Computed values

WC predicts that a (001) film of CdHgTe2 (about 12 Å thick (on the ordered crystal's own axes)) has an EA of 3.77 eV.
HISS gives β-TeO3(10-10) surface (t_film = 5.7 Å) an EA of 7.26 eV.
vdW-DF-C09 predicts that LiCdInSe3(010) surface (space group Cm, monoclinic) (t_film = 6.3 Å) has an EA of 4.10 eV.
r2SCAN meta-GGA gives a sheet of GaAlSe3 an EA of 4.33 eV.
HSE06 hybrid DFT predicts that Ca3STe2(10-10) surface (space group P6_3/mmc, hexagonal) (t_film = 11.0 Å) (remark: doubtful: the cells may differ in a second way, such as a distortion that only some of them made, so their differences needn't come from the stated change) has an EA of 3.36 eV.
HISS gives the (100) surface of IrSbS (space group Pca21) (9.0 Å film) an EA of 4.46 eV.
HSE06 hybrid DFT gives the S_Se defect in a sheet of MgPSe3 (substitution level 1/24) an EA of 3.52 eV.
HSE06+D3 gives a sheet of In5Ga3Te2Se6 (space group Cm, monoclinic) (2 ML) (remark: doubtful) an EA of 4.04 eV.
HSE06 hybrid DFT predicts that the (010) surface of BaSrCdPBi (space group Cmc21) (17.0 Å film) has an EA of 2.11 eV.
HSE06 hybrid DFT predicts that In3GaPAs3(11-20) surface (space group P3m1, trigonal) (t_film = 6.3 Å) has an EA of 4.05 eV.
vdW-DF3-opt1 gives MgCdTe2(100) surface (space group Pmn2_1, orthorhombic) (t_film = 11.4 Å) an EA of 3.86 eV.
DFT (PBEsol) predicts that a sheet of HgGaTeI (remark: doubtful) has an EA of 3.86 eV.
r2SCAN meta-GGA predicts that YbAuSb(10-10) surface (space group P6_3mc, hexagonal) (t_film = 8.1 Å) (remark: 4f levels left out) has an EA of 4.17 eV.
HISS gives a sheet of ZrWMoS6 an EA of 5.94 eV.
r2SCAN+rVV10 predicts that the neutral V_O defect (site 2 of 3) in a sheet of CuGeO3 (30-atom simulation cell) (remark: not the ground state; doubtful) has an EA of 5.98 eV.
DFT (PBEsol) predicts that BeHg5Te6(010) surface (space group Cm, monoclinic) (t_film = 13.5 Å) has an EA of 4.31 eV.